First-principles data

- rhombohedral Bi2MgTiO6 (bismuth magnesium titanium oxide) in R3, No. 146, (01-15)-oriented surface: r2SCAN+rVV10 surface energy 1.17 J/m²